Simulation summary

a-In-Ga-O (cation ratio In:Ga = 2:1), O atom (bonded to 3 In; 2.92 Å from the defect) at interstitial H (charge +1; as a hydroxyl; nearest metals Ga at 2.5 Å, In at 2.7 Å, In at 2.8 Å, Ga at 3.1 Å and In at 3.1 Å) / LAK on r²SCAN geometries (remark: such values missed their lab check; a learned potential made the glass; includes a lasting rearrangement of the glass) / NQCC C_Q for ¹⁷O 4.95 MHz
non-crystalline In–Ga–Zn oxide with [In]:[Ga]:[Zn] = 2:1:2, O atom (bonded to 2 In and 2 Zn; to 2 In, 1 Ga and 1 Zn without the defect; 3.04 Å from the defect) at an O vacancy holding one H (charge +1; as H on metal; the missing O was bonded to 2 Ga and 1 Zn; nearest metals Ga at 1.7 Å, Zn at 2.1 Å, Ga at 2.8 Å, Zn at 2.9 Å and In at 3.4 Å) / HSE06 on r²SCAN geometries (remark: such values missed their lab check; a learned potential made the glass; includes a lasting rearrangement of the glass) / NQCC C_Q for ¹⁷O 2.78 MHz
non-crystalline In–Ga–Zn oxide with [In]:[Ga]:[Zn] = 1:1:2, O atom (bonded to 1 In, 1 Ga and 1 Zn; 3.52 Å from the defect) at an O vacancy (charge +2; the missing O was bonded to 4 Zn; nearest metals Zn at 2.2 Å, Zn at 2.5 Å, Zn at 2.6 Å, Ga at 3.3 Å and Ga at 3.6 Å) / r²SCAN (remark: such values missed their lab check; a learned potential made the glass) / NQCC C_Q for ¹⁷O 4.14 MHz / quadrupolar asymmetry parameter η$_{Q}$ 0.75
a-In-Zn-O (cation ratio In:Zn = 1:2), O atom (bonded to 3 In and 1 Zn; 2.95 Å from the defect) at an O vacancy holding one H (charge -1; as H on metal; the missing O was bonded to 5 Zn; nearest metals Zn at 1.8 Å, Zn at 1.9 Å, Zn at 2.1 Å, Zn at 2.2 Å and Zn at 2.3 Å) / HSE06 on r²SCAN geometries (remark: such values missed their lab check; a learned potential made the glass; it may ionize in a larger cell; metals trap two of the electrons, and in HSE06 such forms are almost never as stable as charge +1) / NQCC C_Q for ¹⁷O 2.63 MHz
a-In-Ga-O (cation ratio In:Ga = 1:2), O atom (bonded to 1 In and 2 Ga; 3.02 Å from the defect) at interstitial H (charge +1; as a hydroxyl; nearest metals Ga at 2.3 Å, Ga at 2.5 Å, Ga at 2.6 Å, In at 2.8 Å and In at 2.9 Å) / r²SCAN (remark: such values missed their lab check; a learned potential made the glass) / NQCC C_Q for ¹⁷O 3.79 MHz / quadrupolar asymmetry parameter η$_{Q}$ 0.34
amorphous In-Zn oxide (In:Zn = 1:3), O atom (bonded to 1 In and 3 Zn; 3.37 Å from the defect) at an O vacancy (charge +2; the missing O was bonded to 4 Zn; nearest metals Zn at 2.2 Å, Zn at 2.4 Å, Zn at 2.5 Å, Zn at 2.8 Å and Zn at 3.5 Å) / LAK on r²SCAN geometries (remark: such values missed their lab check; a learned potential made the glass) / NQCC C_Q for ¹⁷O 3.17 MHz
amorphous In-Ga-Zn oxide (In:Ga:Zn = 2:1:3), O atom (bonded to 2 In and 2 Zn; 3.95 Å from the defect) at interstitial H (charge -1; as H on metal; nearest metals Zn at 1.6 Å, In at 1.9 Å, Zn at 2.4 Å, Zn at 2.5 Å and Ga at 2.9 Å) / r²SCAN (remark: such values missed their lab check; a learned potential made the glass; usually not the lowest form at this charge) / NQCC C_Q for ¹⁷O -0.60 MHz / quadrupolar asymmetry parameter η$_{Q}$ 0.83
a-In-Zn-O (cation ratio In:Zn = 1:5), O atom (bonded to 4 Zn at 1.92 to 2.18 Å), pristine, quenched model 5 / r²SCAN (remark: such values missed their lab check; a learned potential made the glass) / NQCC C_Q for ¹⁷O 5.09 MHz / quadrupolar asymmetry parameter η$_{Q}$ 0.27
a-In-Ga-O (cation ratio In:Ga = 1:5), O atom (bonded to 3 Ga at 1.86 to 1.95 Å) (the lower in coupling of 2 such), pristine, quenched model 7 / r²SCAN (remark: such values missed their lab check; a learned potential made the glass) / NQCC C_Q for ¹⁷O 4.95 MHz / quadrupolar asymmetry parameter η$_{Q}$ 0.77
amorphous In-Ga-Zn oxide (In:Ga:Zn = 1:4:1), O atom (bonded to 1 In and 2 Ga; 2.87 Å from the defect) at an O vacancy holding one H (charge -1; as H on metal; the missing O was bonded to 1 In, 2 Ga and 1 Zn; nearest metals Zn at 2.1 Å, In at 2.2 Å, Ga at 2.2 Å, Ga at 2.8 Å and Zn at 3.1 Å) / HSE06 on r²SCAN geometries (remark: such values missed their lab check; a learned potential made the glass; it may ionize in a larger cell; metals trap two of the electrons, and in HSE06 such forms are almost never as stable as charge +1) / NQCC C_Q for ¹⁷O 3.73 MHz
a-In-Ga-O (cation ratio In:Ga = 3:1), O atom (bonded to 2 In and 1 Ga; 2.73 Å from the defect) at an O vacancy (charge +2; the missing O was bonded to 3 In; nearest metals In at 2.5 Å, In at 2.6 Å, In at 2.9 Å, Ga at 3.1 Å and In at 3.2 Å) / LAK on r²SCAN geometries (remark: such values missed their lab check; a learned potential made the glass; includes a lasting rearrangement of the glass) / NQCC C_Q for ¹⁷O 5.59 MHz
a-Ga-Zn-O (cation ratio Ga:Zn = 1:1), O atom (bonded to 3 Ga; 2.97 Å from the defect) at an O vacancy holding one H (charge +1; as H on metal; the missing O was bonded to 1 Ga and 2 Zn; nearest metals Zn at 1.6 Å, Zn at 1.9 Å, Ga at 2.8 Å, Ga at 3.2 Å and Ga at 3.4 Å) / HSE06 on r²SCAN geometries (remark: such values missed their lab check; a learned potential made the glass; includes a lasting rearrangement of the glass) / NQCC C_Q for ¹⁷O 4.96 MHz